Calculated properties

amorphous SiO2 with 4.1 OH per nm², etch step (*O)2SiF2 + PF5(g) → (*O)SiF3 + *OPF4 (PF5 breaking the Si-O back bond; once the site has reacted with 1 HF), at the Si that starts bonded to F at 1.57, F at 1.58, O at 1.59 and O at 1.61 Å, whose 1.59 Å bond breaks, 1.45 nm² cell
functional: RPBE//r²SCAN+rVV10
remark: r2SCAN+rVV10 missed its lab check on barriers; one patch of a glass that a learned potential made; one site of one small amorphous model; the surface is metastable, as it has a lower form
Ea (from the adsorbed state): 1.56 eV
transition-state energy relative to the separated reactants: 1.87 eV
Ea (reverse): 1.80 eV
effective barrier (largest energy rise from an earlier to a later state along the pathway): 1.87 eV